Calculated properties

We ran MACE-MPA-0 (machine-learned potential) on ZrSi2-type HfSi2 (at 4 GPa) and found that its min. optical phonon freq. at Γ (imag. as negative) is 104.3 1/cm. When AgCuSb (space group No. 216) is calculated with PET-OMAD-S (machine-learned potential), the min. optical phonon freq. at Γ (imag. as negative) is 114.0 1/cm. We ran rVV10 on CaClI (space group No. 156) and found that its min. optical phonon freq. at Γ (imag. as negative) is 103.0 1/cm. When Au4CuIn (space group C2/m) is calculated with DFT (PBEsol), the min. optical phonon freq. at Γ (imag. as negative) is 49.26 1/cm. When LiNO3 (space group No. 155) is calculated with SevenNet-0 (machine-learned potential), the min. optical phonon freq. at Γ (imag. as negative) is 145.6 1/cm. We ran r2SCAN meta-GGA on BaAgO4 (space group No. 2) and found that its min. optical phonon freq. at Γ (imag. as negative) is 68.41 1/cm. When BaPdO3 (space group No. 182) is calculated with SevenNet-l3i5 (machine-learned potential), the min. optical phonon freq. at Γ (imag. as negative) is -59.74 1/cm. We ran DFT (PBEsol) on Na2CdZn3AlGaSe8 (space group P1) (on the lattice of Na2CdZn3AlGaS8) and found that its min. optical phonon freq. at Γ (imag. as negative) is 26.97 1/cm, its mean clamped-ion dielectric constant is 6.798 and its n_∞ (orientational average) is 2.607. We ran DFT (PBEsol) on BeMg3Se2Te2 (space group No. 25) and found that its min. optical phonon freq. at Γ (imag. as negative) is 36.09 1/cm, its mean clamped-ion dielectric constant is 5.712 and its n_∞ (orientational average) is 2.390. We ran DFT (PBEsol) on Sn2Si3C4Ge (space group No. 160) (at 1.5 GPa) and found that its min. optical phonon freq. at Γ (imag. as negative) is 63.49 1/cm. When MgPb3Sn2Te6 (space group No. 12) is calculated with PET-OMAD-S (machine-learned potential), the min. optical phonon freq. at Γ (imag. as negative) is 28.25 1/cm. We ran r2SCAN meta-GGA on TaPt (space group No. 63) and found that its min. optical phonon freq. at Γ (imag. as negative) is 83.74 1/cm. We ran PET-OMAD-S (machine-learned potential) on RhPdCuAl (space group No. 216) and found that its min. optical phonon freq. at Γ (imag. as negative) is 171.5 1/cm. We ran DFT (PBEsol) on AgInAu2Sn2 (space group No. 160) and found that its min. optical phonon freq. at Γ (imag. as negative) is 25.04 1/cm, its ρ_ph(300 K) in the ab plane is 12.59 μΩ-cm, its 300 K lattice-scattering resistivity along c is 13.50 μΩ-cm, its EPC constant λ is 0.442 and its electron mean free path at 300 K is 11.23 nm. We ran MACE-MPA-0 (machine-learned potential) on InSn (space group P63/mmc) (remark: doubtful: it relaxed to a cell whose proportions differ from the given one's by over 8%) and found that its min. optical phonon freq. at Γ (imag. as negative) is 61.99 1/cm. We ran r2SCAN meta-GGA on LaRh2Si2N (space group No. 139) and found that its min. optical phonon freq. at Γ (imag. as negative) is 106.5 1/cm. We ran PET-OMAD-S (machine-learned potential) on CsLiTe (space group P4/nmm) and found that its min. optical phonon freq. at Γ (imag. as negative) is 46.07 1/cm, its average lattice thermal conductivity at 300 K is 0.952 W/m-K, its in-plane (⊥ c) lattice thermal conductivity at 300 K is 1.181 W/m-K, its c-axis κ_lat at 300 K is 0.495 W/m-K and its isotopically pure lattice thermal conductivity κ_pure at 300 K, averaged over x, y and z is 0.963 W/m-K. We ran MACE-MPA-0 (machine-learned potential) on BaYTe2 (space group No. 123) and found that its min. optical phonon freq. at Γ (imag. as negative) is 46.26 1/cm. We ran HSE06 hybrid DFT on CaCu2SiSe4 (space group No. 121) (same cell size and shape as CaCu2SiS4) and found that its min. optical phonon freq. at Γ (imag. as negative) is -48.50 1/cm. We ran SevenNet-l3i5 (machine-learned potential) on MgZn4Se2Te3 (space group No. 160) (+2% strain along the [1-100] axis, no transverse cell relaxation) and found that its min. optical phonon freq. at Γ (imag. as negative) is 29.70 1/cm. When Ti3Pd5 (space group No. 123) (+1.6% biaxial strain parallel to (110)) is calculated with PET-MAD-S 1.6 (machine-learned potential), the min. optical phonon freq. at Γ (imag. as negative) is 56.96 1/cm. When Y5N4 (space group No. 166) is calculated with rVV10, the min. optical phonon freq. at Γ (imag. as negative) is 63.35 1/cm. When NiRu3 (space group No. 12) is calculated with HSE06 hybrid DFT, the min. optical phonon freq. at Γ (imag. as negative) is 101.0 1/cm. When B19 TiPt (space group Pmma) (-2% biaxial strain in the (001) plane) is calculated with DFT (PBEsol), the min. optical phonon freq. at Γ (imag. as negative) is 69.28 1/cm. We ran B3LYP on SiGe (space group No. 156) and found that its min. optical phonon freq. at Γ (imag. as negative) is 64.10 1/cm. We ran DFT (PBEsol) on BeZn2CdSeTe3 (space group Pm) (at 8 GPa) and found that its min. optical phonon freq. at Γ (imag. as negative) is 14.02 1/cm. When B19 TiNi (space group No. 51) is calculated with r2SCAN meta-GGA, the min. optical phonon freq. at Γ (imag. as negative) is 107.3 1/cm. When Nb2Ni (space group No. 140) is calculated with DFT (PBEsol), the min. optical phonon freq. at Γ (imag. as negative) is 94.30 1/cm, the ρ_ph(300 K) in the ab plane is 68.48 μΩ-cm, the 300 K lattice-scattering resistivity along c is 50.41 μΩ-cm, the EPC constant λ is 0.929 and the electron mean free path at 300 K is 1.553 nm. When Ca2La2Ag2SeS5 (space group No. 8) is calculated with r2SCAN meta-GGA, the min. optical phonon freq. at Γ (imag. as negative) is 26.85 1/cm. We ran HSE06 hybrid DFT on SnGe4Si (space group No. 44) (at 4.5 GPa) and found that its min. optical phonon freq. at Γ (imag. as negative) is 61.38 1/cm. When Sn2GeSe3 (space group No. 156) (-1.6% biaxial strain parallel to (11-20)) is calculated with SOGGA11 (remark: doubtful: differences from other cells or methods may come from unequal k-meshes, smearings or other settings), the min. optical phonon freq. at Γ (imag. as negative) is 80.41 1/cm. We ran MACE-MPA-0 (machine-learned potential) on In5P2AsBi2 (space group No. 160) and found that its min. optical phonon freq. at Γ (imag. as negative) is 19.85 1/cm.